DFT-r2SCAN run on titanium indium nitride (Ti₃InN) (space group Cmmm, orthorhombic), As_N, 1 of 6 replaced finished: electronic DOS in a window of about ±0.4 eV centered on the Fermi energy = 0.657 states/eV per atom
HSEsol run on yttrium gallium nitride (YGaN₂) (space group P3m1, trigonal), (11-20) slab, film 5.3 angstroms in thickness (remark: doubtful: it includes the strain energy of another functional's geometry) finished: surface formation energy = 1.12 J m⁻²
r2SCAN+D3(BJ) run on MnCoO4 (space group C2/m), sheet, 2 layers finished: E_vac − E_CBM = 7.73 eV
DFT (LDA) run on Sc5Al3N8 (space group P4mm) finished: computed E_gap (HOMO-LUMO) = 0.126 eV
r2SCAN+D3(BJ) run on MgCa₅Te₄S₂ (space group C2/m, monoclinic) finished: computed energy gap = 2.13 eV
r2SCAN+D3(BJ) run on MgPd₅Ga intermetallic (space group P4/mmm, tetragonal), neutral Mg_Pd (12-fold site), 28-atom supercell finished: electronic DOS in a window of about ±0.4 eV centered on the Fermi energy = 0.403 states/eV per atom
DFT-r2SCAN run on NbLaNaKO₅ (space group P4/nmm, tetragonal), Sn_Nb, 1 of 4 replaced finished: total magnetic moment per cell = 1 Bohr magnetons, largest local magnetic moment (spin contribution) = 0.112 Bohr magnetons
vdW-DF-cx run on PdNiCu intermetallic (space group I4mm, tetragonal), (110) slab, film 7.5 angstroms in thickness finished: net magnetization = 0.27 μ_B/atom